We ran PBE on tetragonal cadmium tin selenide CdSnSe2 (#99) (constrained to the CdSnS2 lattice) and found that its electronic density of states near the Fermi level (within about 0.2 eV) is 0.305 states/eV per atom and its mean Fermi velocity ⟨vF⟩ is 3.983 10⁵ m/s.
When trigonal Co-Pd-Pt-Ni compound Co2PdPtNi2 (#156) (+0.8% [0001] uniaxial strain) is calculated with r2SCAN+rVV10, the electronic density of states near the Fermi level (within about 0.2 eV) is 0.997 states/eV per atom, the spin polarization ratio near the Fermi energy is -70.75 % and the maximum local spin moment is 2.104 Bohr magnetons.
When a sheet of tantalum tungsten sulfide TaWS4 is calculated with PBE, the electronic density of states near the Fermi level (within about 0.2 eV) is 0.410 states/eV per atom.
When cubic Ag-Cu-Ni-Sn compound AgCuNiSn (#216) is calculated with LAK, the electronic density of states near the Fermi level (within about 0.2 eV) is 0.362 states/eV per atom and the mean Fermi velocity ⟨vF⟩ is 9.165 10⁵ m/s.
We ran PBE on monoclinic Hf-Ta-W-Cr compound HfTa2W2Cr (#12) (constrained to the TiTa2W2Cr lattice) and found that its electronic density of states near the Fermi level (within about 0.2 eV) is 0.452 states/eV per atom.
When Sr2Pd2Zn (C2/c) is calculated with PBEsol, the electronic density of states near the Fermi level (within about 0.2 eV) is 0.428 states/eV per atom.
We ran LDA on hexagonal silver lead nitride AgPbN (#186) (remark: doubtful) and found that its electronic density of states near the Fermi level (within about 0.2 eV) is 0.126 states/eV per atom.
When BaSb2 (P21/m) (+2.4% uniaxial strain along [001]) is calculated with PBE (remark: doubtful), the electronic density of states near the Fermi level (within about 0.2 eV) is 0.134 states/eV per atom.
We ran PBEsol on rhombohedral Ti-Nb-Ni-Al compound TiNbNi4Al2 (#166) and found that its electronic density of states near the Fermi level (within about 0.2 eV) is 0.839 states/eV per atom.
We ran LDA on MgHgF3 (Pm-3m) and found that its electronic density of states near the Fermi level (within about 0.2 eV) is 0.428 states/eV per atom.
We ran rSCAN on LiLaVAs2 (Pmmm) and found that its electronic density of states near the Fermi level (within about 0.2 eV) is 0.468 states/eV per atom, its spin polarization ratio near the Fermi energy is 21.26 % and its maximum local spin moment is 2.214 Bohr magnetons.
When tetragonal strontium iridium oxide Sr2IrO4 (#139) is calculated with LDA, the electronic density of states near the Fermi level (within about 0.2 eV) is 0.549 states/eV per atom.